Computed values

When the reaction HF(g) → HF(surface, split or whole) on hydroxylated α-cristobalite SiO₂(101) with 4.9 single silanols per nm², after adsorption of 1.2 HF per nm² (1.63 nm² cell) is calculated with (RPA+rSE)@PBEsol//r²SCAN+rVV10 (remark: not checked against measurements), the mean energy of reaction for building up this coverage from zero is -1.02 eV.